Computed values

| crystal | space group | case | theory | remark | result | experiment |
|---|---|---|---|---|---|---|
| trigonal LiSbTe2 | P-3m1, no. 164 | (10-10) facet, 11.1 Å thick film | DFT (PBEsol) | - | ionization energy 4.98 eV | - |
| L12 La3In | - | (111) facet, 14.7 Å thick film | DFT (PBE) | - | mean distance to the nearest neighbour 3.464 Å; distance between the film's outermost nuclei 11.70 Å; shortest distance between two atoms 3.397 Å | - |
| alpha-silver gallate | - | neutral gallium antisite on the silver site (GaAg), 28-atom supercell, referenced to the pure elements | DFT (PBEsol) | - | formation energy -0.49 eV | - |
| Hf5ZrN6 | C2/m | O substituting for N (site 2 of 2), 16.7% O | DFT (PBE) | - | density of states within about 0.4 eV of the Fermi level 0.322 states/eV per atom | - |
| monoclinic InAlO3 | Cm, no. 8 | - | DFT (PBEsol) | - | volume 11.4 Å³ per atom | - |
| monoclinic MnRuP2 | P21/m, no. 11 | (001) facet, 18.0 Å thick film | DFT (PBEsol) | doubtful | computed band gap 0.00 eV | - |
| tetragonal trisodium orthovanadate | I-42m, no. 121 | vanadium-site titanium (Ti_V), 1 of 4 replaced | PBE+U | - | net spin moment of the cell 1.001 μB; largest spin moment on one atom 0.194 μB | - |
| cubic CoNiSi | F-43m, no. 216 | neutral nickel antisite on the cobalt site (NiCo), 24-atom supercell, referenced to the pure elements | PET-OMat-S (machine-learned potential) | - | formation energy -0.35 eV | - |
| vanadium trichloride | - | two-dimensional crystal | DFT (PBEsol) | - | mean distance to the nearest neighbour 2.349 Å; height between the outermost atoms 2.694 Å; lattice constant a 6.101 Å; mean distance from V to its 6 nearest neighbours 2.349 Å | - |
| triclinic In6Se5S | P1, no. 1 | neutral lithium at an interstitial site (Li_i), 36-atom supercell, referenced to the pure elements | SevenNet-l3i5+D3(BJ) (machine-learned potential) | - | formation energy -1.61 eV | - |
| orthorhombic In2Ga2AlSb5 | C2221, no. 20 | - | r2SCAN meta-GGA | - | computed band gap 0.38 eV | - |
| orthorhombic Sn2GeSi3N8 | Imm2, no. 44 | silicon-site gallium (GaSi) (4-fold site), 1 of 6 replaced | r2SCAN meta-GGA | - | computed widest gap near the Fermi level 1.617 eV; computed gap between filled and empty levels 0.000 eV | - |
| Al5InTe3Se3 | - | two-dimensional crystal | DFT-LDA | doubtful | ionization energy 5.86 eV | - |
| cubic Ti3NbC4 | Pm-3m, no. 221 | - | r2SCAN meta-GGA | - | volume 10.4 Å³ per atom | - |
| rutile tin(IV) oxide | P42/mnm, no. 136 | oxygen-site nitrogen (NO), 1-in-16 doping, with +2% equibiaxial strain parallel to (001) | DFT (PBEsol) | - | lattice constant a 4.857 Å; lattice constant c 3.194 Å; mean distance from the doped site to its 3 nearest neighbours 2.118 Å; change in volume per atom 0.475 % | - |
| Rb5H4Cl | I4/mmm | (001) surface, 12.4 Å film | r2SCAN meta-GGA | doubtful: it includes the strain energy of another functional's geometry | surface energy 0.11 J/m² | - |
| trigonal InGaPAs | P3m1, no. 156 | (11-20) facet, 8.3 Å thick film | HSE06@PBE | - | computed band gap 1.97 eV | - |
| monoclinic hafnium zirconate | Pc, no. 7 | (010) facet, 10.5 Å thick film | DFT (PBEsol) | - | computed smallest direct gap 3.900 eV | - |
| TiNiSi2 | Pmn21 | Hf substituting for Ti, 12.5% Hf | DFT (PBE) | - | lattice constant a 3.814 Å; lattice constant b 5.554 Å; lattice constant c 5.012 Å; mean distance from the doped site to its 11 nearest neighbours 2.794 Å; change in volume per atom 1.252 % | - |
| SnPb3S2Se2 | - | two-dimensional crystal | DFT (PBEsol) | - | mean distance to the nearest neighbour 2.691 Å; height between the outermost atoms 2.828 Å; lattice constant a 8.455 Å; lattice constant b 8.550 Å; mean distance from Sn to its 3 nearest neighbours 2.701 Å; mean distance from Pb to its 3 nearest neighbours 2.871 Å | - |
| SiGe5N8 | I-4 | neutral O interstitial, 28-atom cell, from the pure elements | DFT (PBE) | - | formation energy 1.15 eV | - |
| strontium dichloride | - | (010) thin film, approximately 13 Å thick, with F on the outermost Cl sites | DFT (PBEsol) | - | ionization energy 6.46 eV | - |
| monoclinic ZrSSe | C2/m, no. 12 | sulfur-site bromine (BrS), 1 of 12 replaced | PET-MAD-S 1.6+D3(BJ) (machine-learned potential) | - | substitution energy -0.41 eV | - |
| cubic Au3Zn | Pm-3m, no. 221 | (111) facet, 7.0 Å thick film | DFT-LDA | - | work function 5.26 eV | - |
| tetragonal Co2NiSi6 | I4/mmm, no. 139 | (100) facet, 3.8 Å thick film | r2SCAN meta-GGA | - | surface energy 1.74 J/m² | - |
| hexagonal Mn3Pd3Si2Ge | P-6, no. 174 | - | MACE-MPA-0 (machine-learned potential) | - | shear modulus (Hill average) 54.20 GPa; Young's modulus (Hill average) 142.4 GPa; highest zone-centre vibration of the computed cell 338.7 cm⁻¹; Poisson's ratio (Hill average) 0.314; longitudinal speed of sound in a polycrystal 5.045 km/s; transverse speed of sound in a polycrystal 2.626 km/s | - |
| rhombohedral PbSiGe2 | R3m, no. 160 | germanium-site antimony (SbGe) (next to 1 Pb and 3 Si), 1 of 14 replaced | DFT (PBE) | - | lattice constant a 4.270 Å; lattice constant c 21.24 Å; mean distance from the doped site to its 4 nearest neighbours 2.809 Å; change in volume per atom 2.445 % | - |
| zinc-blende ZnSe | F-43m, no. 216 | - | DFT (PBE) | - | computed band gap 1.15 eV | band gap 2.8 eV (bulk) |
| α-Ti3C2Si | - | silicon-site arsenic (AsSi), 1 of 8 replaced | r2SCAN meta-GGA | - | substitution energy -0.36 eV | - |
| willemite-II Si3N4 | I-43d | neutral N vacancy, 28-atom cell, N-rich | PBE+D3(BJ) | doubtful: it includes the strain energy of another functional's geometry | formation energy 5.59 eV | - |
| monoclinic In2Al2BAs5 | Cm, no. 8 | - | DFT (PBEsol) | - | formation energy -0.14 eV per atom | - |
| trigonal Ca2AsCl | P3m1, no. 156 | chlorine-site selenium (SeCl), 1 of 9 replaced | DFT (PBEsol) | - | substitution energy 1.79 eV | - |